Calculated properties

formula & symmetry & case & method & remark & result \\
\hline
the gas-phase abstraction Ni(tmeda)Cl2 + CH3 → Ni(tmeda)Cl + CH3Cl & - & tmeda: tetramethylethylenediamine & ωB97M-V//ωB97X-D3(BJ) & this method missed its lab check on activation energies; spin-contaminated; a far lower saddle may exist & ΔH‡(298 K) relative to separated reactants on the doublet surface 66.8 kJ mol⁻¹ \\
amorphous indium zinc oxide with an atomic In:Zn ratio of 1:2 & - & In atom (bonded to 5 O and 1 H; to 6 O without the defect; 2.05 Å from the defect) at an O vacancy holding one H (charge +1; as H on metal; the missing O was bonded to 3 In and 1 Zn; nearest metals Zn at 2.1 Å, In at 2.1 Å, In at 2.6 Å, In at 3.1 Å and In at 3.2 Å) & HSE06 on r2SCAN geometries & such values missed their lab check, which had only other elements; a learned potential made the glass & ¹¹⁵In NQCC (C_Q) -284 MHz \\
polar orthorhombic HfO2 with Ce substituting for 25% of the cations & - & zero stress, single Hf24Ce8O64 SQS, single domain, axis 1 ∥ long axis, axis 3 ∥ P (fluorite reference) & DFT-LDA & not checked against measurements & piezoelectric stress coefficient e33 -1.06 C m⁻²; piezoelectric stress coefficient e31 -0.20 C m⁻²; piezoelectric stress coefficient e32 -0.71 C m⁻²; piezoelectric stress coefficient e15 0.07 C m⁻²; piezoelectric stress coefficient e24 0.78 C m⁻² \\
reaction NiCl* + H* → Ni* + HCl* on Ni-terminated δ-Ni2Si(100) (axes b < a < c) & - & - & harmonic transition-state theory on RPBE//rev-vdW-DF2 & the saddle is mainly another motion than the bond's breaking & log10(k_f/s⁻¹) at 200 °C, per site at unit coverages 2.1; log10(k_f/s⁻¹) at 300 °C, per site at unit coverages 4.2; log10(k_f/s⁻¹) at 400 °C, per site at unit coverages 5.6; log10 of the reverse rate constant in s⁻¹ at 300 °C, per site at unit coverages 12.2 \\
reaction N2H4* + Cl* → NH2NH* + HCl* on the Rh(111) surface & - & - & r2SCAN+rVV10//rev-vdW-DF2 & not checked against measurements; the slab's lower magnetic state isn't used & reaction energy relative to isolated adsorbed species, without coadsorbate interactions 1.23 eV \\
Ti segregant at the Ta-terminated Rh(111)/WC-type TaN(0001) coincidence interface & - & 1 solute per 1.00 nm², 16:13 surface unit cell match, twist angle 13.9°, TaN strain 1.5% and 1.5% & r²SCAN & not checked against measurements; an idealized interface, with no sites tried inside the TaN & min E_seg vs. substitutional solute in bulk Rh (E_seg < 0: segregation favored) 0.19 eV \\
Ga segregated at the Σ7 (321)[-111] symmetric tilt grain boundary in fcc Al & - & Γ = 1/1.19 atoms/nm² & r²SCAN & only its sign was checked against measurements & Rice-Wang strengthening energy per solute atom (positive = strengthening, negative = embrittling), solute in its most stable site on either fracture surface -0.26 eV; ΔW_sep per unit area with the solute on its preferred fracture surface, at the most stable site -0.03 J/m2 \\
reaction SiF* + H* → HF* + Si* on Si-terminated C49-TiSi2(021) (axes a < c < b) & - & - & r2SCAN+rVV10//rev-vdW-DF2 & the same calculation in rev-vdW-DF2 missed its lab check & E_act vs. separately adsorbed reactants 2.45 eV \\
gaseous RuI2 & - & name: ruthenium diiodide & CCSD(T)//ωB97X-D3(BJ) & not checked against measurements; a ground state's spin is unsure & adiabatic ionization energy (AIE) 8.74 eV \\
Sc-doped tetragonal (P42/nmc) Hf0.5Zr0.5O2 with Sc on 6.25% of cation sites and compensating vacancies on 1.56% of O sites & - & lattice-matched to the polar phase's (111) plane under -2% biaxial strain, own minimum-energy orientation, cation disorder from a single Hf15Zr15Sc2O63 SQS & r2SCAN+rVV10 & not checked against measurements; the tetragonal cell is distorted, and is tetragonal only on average & theoretical energy gap (counting any defect levels) 4.35 eV \\
amorphous Al2O3 with 7.2 OH per nm² & - & reaction O-H* + MoCl5 → O-MoCl4* + HCl at a full inhibitor layer of methanesulfonic acid (bound by MeSO3H + OH* → CH3SO3* + H2O; 3.6 per nm²), 1.11 nm² cell & r2SCAN+rVV10 & not checked against measurements; a surface atom is drawn up, over an unknown barrier; one patch of a glass that a learned potential made; other bonds change too; the slab has a lower form & reaction energy to the adsorbed products, relative to the separated reactants -0.14 eV; ΔE, separated reactants → separated products -0.77 eV \\
WOS + S⁻ channel of DEA to gaseous WOS2 & - & - & ωB97M-V//ωB97X-D3(BJ) & not checked against measurements; a ground state's spin is unsure; spin-contaminated & 0 K thermochemical threshold energy 2.39 eV \\
amorphous InGaZnO4 of low density (5.53 g/cm³) & - & In atom (bonded to 5 O; to 6 O without the defect; 2.56 Å from the defect) at an O vacancy (charge 0; the missing O was bonded to 3 In and 1 Ga; nearest metals In at 1.5 Å, Ga at 1.8 Å, In at 2.6 Å, In at 2.7 Å and Ga at 3.2 Å) & LAK on r2SCAN geometries & such values missed their lab check, which had only other elements; a learned potential made the glass; includes a lasting rearrangement of the glass & ¹¹⁵In NQCC (C_Q) 184 MHz \\
CrB-type scandium monosilicide & Cmcm, orthorhombic & DFT-r2SCAN optimised structure, c_0 < a_0 < b_0 & r²SCAN & - & specific Sharvin conductance, (001) plane 0.819 ×10¹⁵ S/m²; specific Sharvin conductance, (100) plane 0.251 ×10¹⁵ S/m²; specific Sharvin conductance, (010) plane 0.321 ×10¹⁵ S/m²; specific Sharvin conductance, (110) plane 0.269 ×10¹⁵ S/m²; specific Sharvin conductance, (101) plane 0.628 ×10¹⁵ S/m²; specific Sharvin conductance, (011) plane 0.773 ×10¹⁵ S/m² \\
ScPtIn intermetallic & P-62m, hexagonal & relaxed using the r2SCAN functional & r2SCAN with spin–orbit coupling & - & average carrier speed at the Fermi level 4.07 ×10⁵ m/s \\
Hf0.5Zr0.5O2 in the polar orthorhombic Pca2_1 phase & - & fully relaxed Hf16Zr16O64 supercell, one special quasi-random structure & HSE & not checked against measurements & one third of the trace of the optical dielectric tensor 4.56 \\